First-principles data

optB88-vdW//r²SCAN+rVV10 predicts that the reaction [C6H4N3]* + MoO2Cl2 → Cl* + [C6H4N3]MoO2Cl at a full inhibitor layer of benzotriazole (bound by benzotriazole + NH2* → C6H4N3* + NH3; 3.4 per nm²), less one molecule per cell, on a-Si3N4 with 4.3 NH2/nm² and 4.3 NH/nm² (in-plane cell area 1.16 nm²) (remark: not checked against measurements; its edge-sharing tetrahedra may be unusually reactive; one patch of a glass that a learned potential made; the slab has a lower form) has a reaction energy from the separated reactants to the adsorbed products of -0.38 eV and a reaction energy to the fully separated products, referenced to the separated reactants of 0.63 eV. rev-vdW-DF2 gives transfer of CH3NCH2 from adsorbed Hf(CH3NCH2) to the Hf/N-terminated HfN(100) surface, leaving Hf* (remark: this method puts whole depositions too far uphill; the program warned about an electronic state) a reaction energy for separately adsorbed reactants and products of 1.23 eV. RPBE//rev-vdW-DF2 predicts that the reaction CH2CCH* → CH2C* + CH* on Ru/Si-terminated CsCl-type RuSi(110) (remark: not checked against measurements) has a reaction energy for separately adsorbed reactants and products of 0.13 eV. RPBE//r²SCAN+rVV10 gives the reaction Ta-O-H* + Hf(NMe2)4 → Ta-O-Hf(NMe2)3* + HNMe2 (next cycle's ligand exchange; following O-H* + TaCl5 → O-TaCl4* + HCl and then O-TaCl4* + H2O → O-TaCl3(OH)* + HCl and then O-TaCl3(OH)* + H2O → O-TaCl2(OH)2* + HCl and then O-TaCl2(OH)2* + H2O → O-TaCl(OH)3* + HCl and then O-TaCl(OH)3* + H2O → O-Ta(OH)4* + HCl; the grafted Ta is bonded to one O and one OH of the surface) on α-cristobalite SiO2(101) surface with a single-silanol density of 4.9 nm⁻² (in-plane supercell area 1.63 nm²) (remark: not checked against measurements) a reaction energy with both reactants and products at infinite separation of -0.94 eV, a product-complex energy relative to the separated reactants (products adsorbed, not yet desorbed) of -0.76 eV and a desorption energy of the gaseous product of -0.18 eV. rev-vdW-DF2 predicts that the reaction SiBrN(CH3)2* → N(CH3)2* + SiBr* on Si-terminated TiSi(210) (axes b < c < a) (remark: not checked against measurements) has a reaction energy for separately adsorbed reactants and products of 0.54 eV. optB88-vdW//r²SCAN+rVV10 predicts that the reaction [C4H9O3P]H* + Hf(NMe2)4 → [C4H9O3P]Hf(NMe2)3* + HNMe2 (Hf(NMe2)4 = tetrakis(dimethylamido)hafnium) at a full inhibitor layer of butylphosphonic acid (bound by BuPO3H2 + OH* → PC4H10O3* + H2O; 5.4 per nm²) on amorphous Al2O3 with 7.2 OH per nm² (1.11 nm² cell) (remark: not checked against measurements; a chelated product may be lower; a product has no bond to the surface, and might desorb; one patch of a glass that a learned potential made; other bonds change too; the reference layer relaxed to a lower form; the slab has a lower form) has a reaction energy from the separated reactants to the adsorbed products of -1.32 eV and a reaction energy to the fully separated products, referenced to the separated reactants of -0.60 eV. r²SCAN+rVV10 predicts that the reaction Cl* + H* → HCl(g) (recombinative desorption) at two neighbouring top atoms (Si-Cl and Si-H) on 4H-SiC (0001) surface with the remaining sites H-covered (in-plane supercell area 0.98 nm²) (remark: not checked against measurements; its electronic state is in doubt) has a reaction energy to the separated products of 4.18 eV. rev-vdW-DF2 predicts that the reaction Mo(CH3C(CH2)(CH3)N)* → Mo* + CH3C(CH2)(CH3)N* on Mo/Si-terminated tetragonal MoSi2(110) (remark: this method puts whole depositions too far uphill) has a reaction energy for separately adsorbed reactants and products of 0.15 eV. RPBE//rev-vdW-DF2 predicts that the reaction Co(CH2CHCH2)(CO)* → Co(CH2CHCH2)* + CO* on Al/Co-terminated CoAl(110) (remark: this method puts whole depositions too far uphill; the program warned about an electronic state) has a reaction energy for separately adsorbed reactants and products of -1.04 eV. optB88-vdW//r²SCAN+rVV10 gives the reaction O-H* + MoCl5 → O-MoCl4* + HCl on amorphous TiO2 with 4.1 OH per nm² (1.46 nm² cell) (remark: not checked against measurements; one patch of a glass that a learned potential made) a reaction energy from the separated reactants to the adsorbed products of -1.73 eV, a reaction energy to the fully separated products, referenced to the separated reactants of -1.32 eV and a desorption energy of the gaseous by-product of 0.41 eV. r²SCAN+rVV10//rev-vdW-DF2 predicts that the reaction SiN* → N* + Si* on Ni/Si-terminated NiSi(111) (remark: not checked against measurements) has a reaction energy for separately adsorbed reactants and products of -0.36 eV. RPBE//rev-vdW-DF2 gives *Ru(CH2CHCHCH2) → *Ru + *CH2CHCHCH2 on Ru(10-11) (remark: this method puts whole depositions too far uphill) a reaction energy for separately adsorbed reactants and products of 0.08 eV. rev-vdW-DF2//r²SCAN+rVV10 predicts that the reaction CH3* + H* → CH4(g) (recombinative desorption) at two neighbouring top atoms (N-CH3 and N-H) on H/GaN(000-1), with the reaction site excluded from the H coverage (75% H coverage of the top-layer atoms, lateral cell area 1.05 nm²) (remark: not checked against measurements; its electronic state is in doubt) has a reaction energy ΔE before by-product desorption, products adsorbed of 3.65 eV and a desorption energy of the gaseous product of 0.16 eV. rev-vdW-DF2 gives the surface step CH2CHCH2* + O* → CH2CCH2* + OH* on the (321) face of molybdenum (remark: not checked against measurements) a reaction energy for separately adsorbed reactants and products of 0.64 eV. RPBE//rev-vdW-DF2 predicts that the reaction Ru(EtCp)2* → Ru(cyclo[C(CHCH3)CHCHCHCH])(EtCp)* + H* on Al-terminated RuAl(100) (remark: this method puts whole depositions too far uphill; a bond is so stretched that an adsorbate may be little more than its pieces) has a reaction energy for separately adsorbed reactants and products of -0.08 eV. optB88-vdW//rev-vdW-DF2 gives the decomposition HCHO* → CH2* + O* over Al-terminated γ-TiAl(110) (remark: not checked against measurements) a reaction energy for separately adsorbed reactants and products of -1.73 eV. rev-vdW-DF2 gives the TaN(10-11) surface reaction Ta(CH3)(NH2)Cl2* → Ta(CH3)(NH)Cl2* + H* (ε phase, N-terminated slab) (remark: this method puts whole depositions too far uphill) a reaction energy for separately adsorbed reactants and products of -1.24 eV. rev-vdW-DF2 gives Me-amd loss from adsorbed Al(Me-amd)I2, giving AlI2* + Me-amd*, on Al/Sc-terminated Al3Sc(111) (Me-amd: N,N'-dimethylacetamidinate) (remark: this method puts whole depositions too far uphill; an adsorbate has partly split) a reaction energy for separately adsorbed reactants and products of 0.20 eV. r²SCAN+rVV10//rev-vdW-DF2 predicts that the elementary step CCHNC* → CHC* + CN* on CoSi(100) with mixed Co/Si termination (remark: not checked against measurements; the slab's lower magnetic state isn't used) has a reaction energy for separately adsorbed reactants and products of 0.27 eV. rev-vdW-DF2//r²SCAN+rVV10 predicts that the reaction [C5H9O2]* + HfCl4 → Cl* + [C5H9O2]HfCl3* at a full inhibitor layer of pivalic acid (bound by tBuCOOH → C5H9O2* + ½ H2; 3.4 per nm²) on bare Cu(111) surface (in-plane cell area 1.48 nm²) (remark: not checked against measurements; a chelated product may be lower; a product has no bond to the surface, and might desorb) has a reaction energy from the separated reactants to the adsorbed products of -0.66 eV. rev-vdW-DF2 gives CH3CHCH3(a) → CH3CCH3(a) + H(a) on the Si-terminated (111) face of TiSi2, Strukturbericht C54 (remark: not checked against measurements) a reaction energy for separately adsorbed reactants and products of 0.61 eV. RPBE//rev-vdW-DF2 gives the reaction W(N(CH3)2)2* + H* → W(N(CH3)2)* + HN(CH3)2* on W(110) (remark: this method puts whole depositions too far uphill) a reaction energy for separately adsorbed reactants and products of 1.40 eV. r²SCAN+rVV10 predicts that the reaction O-H* + SiMe3(NMe2) → O-SiMe3* + HNMe2 (SiMe3(NMe2) = (dimethylamino)trimethylsilane) on aminated monoclinic HfO2(001) with 3.8 × 10¹⁴ cm⁻² bridging NH2 and 3.8 × 10¹⁴ cm⁻² bridging OH (in-plane cell area 1.06 nm²) (remark: not checked against measurements; the slab has a lower form) has a reaction energy from the separated reactants to the adsorbed products of -0.12 eV, a reaction energy to the fully separated products, referenced to the separated reactants of 0.29 eV and a desorption energy of the gaseous by-product of 0.41 eV. r²SCAN on r²SCAN+rVV10 geometries predicts that the reaction Si-O + HCl → Si-Cl + H-O of one molecule with one Si-O bond in amorphous Si-O-C network in which 9% of the atoms are C and none are H (model stoichiometry Si42C10O64) (for one representative 1.67 Å Si–O bond, attacked Si coordinated by 3 O and 1 C, leaving O by 2 Si, Si–O–Si angle 131°) (remark: the same calculation in r2SCAN+rVV10 missed its lab check on reaction energies; the glass is a bond-switching model) has a reaction energy relative to the gas-phase molecule and the pristine glass (negative = exothermic) of 0.71 eV. r²SCAN+rVV10//rev-vdW-DF2 gives the surface reaction CCHCHCHCCHC_ads → CCHCHCHC_ads + CHC_ads over Ni(111) (remark: not checked against measurements) a reaction energy for separately adsorbed reactants and products of -0.10 eV. r²SCAN+rVV10 gives the reaction Pb (adatom) + Si (top layer) → Pb (top layer) + Si (adatom) (an adatom's exchange into the top layer) on clean silicon (001) surface with a 2×1 reconstruction (in-plane supercell area 2.36 nm²) (remark: not checked against measurements) a reaction energy (negative = exothermic) of 0.33 eV. rev-vdW-DF2//r²SCAN+rVV10 gives the etch step (*Si)3SiBr + Br2(g) → (*Si)2SiBr2 + *SiBr (Br2 breaking the Si-Si back bond) on mono-Br-terminated Si(111), one Br per top-layer Si (1.15 nm² slab cell) (remark: not checked against measurements; an adsorbed atom ends beneath the surface) a minimum ΔE_rxn over the sites sampled (separated reactants → product) of 2.92 eV. optB88-vdW//rev-vdW-DF2 predicts that C2H2(a) → 2 CH(a) over the Al/Ir-terminated IrAl(110) facet (remark: not checked against measurements) has a reaction energy for separately adsorbed reactants and products of 1.25 eV. optB88-vdW//rev-vdW-DF2 predicts that the elementary step SiHF2* + * → SiF2* + H* on NiSi2(111) with Si termination (remark: not checked against measurements) has a reaction energy for separately adsorbed reactants and products of 0.24 eV. rev-vdW-DF2 predicts that the reaction Ti(NH3)CpCl2* → TiCpCl2* + NH3* on N/Ti-terminated TiN(100) (remark: this method puts whole depositions too far uphill) has a reaction energy for separately adsorbed reactants and products of -0.92 eV.